Within PBEsol, RbTlIn2Se2 (space group P-1) is found to have a cell volume per atom of 30.2 Å³/atom.
BiCuO2 (space group P63/mmc) was studied in PBEsol, where its calculated band gap E_g equals 0.30 eV.
Zr6IrPd (space group I4/mmm) was studied in HSE12s, where its calculated band gap E_g equals 0.00 eV.
Within HSE06, WPd4 (space group I4/mmm) is found to have a lowest zone-center optical phonon frequency (negative if imaginary) of 78.15 cm^-1.
Within r2SCAN-L, Cu5Si (space group P-62m) is found to have a N(E) within ~0.2 eV of E_F of 0.322 states/eV per atom.
NbCo5 (space group Cmmm) was studied in HSE06 (remark: doubtful: the cell isn't fully relaxed), where its net magnetic moment μ equals 1.43 Bohr magnetons per atom.
ZrWS2Te2 (space group P3m1) (at 4 GPa) was studied in LDA, where its cell volume per atom equals 20.7 Å³/atom.
BaCa2Sr3F6 (space group C2/m) was studied in PET-MAD-S 1.6 (machine-learned potential), where its Hill shear modulus equals 22.97 GPa, its Hill-averaged Young's modulus equals 58.51 GPa, its highest zone-center phonon frequency of the computed cell equals 336.7 cm^-1, its energy of mixing ΔE_mix (reference states: BaSrF2 and CaSrF2, both in space group R-3m) equals 13.27 meV/atom, its Poisson's ratio (Hill) equals 0.274 and its longitudinal wave velocity of the polycrystalline aggregate equals 4.622 km/s.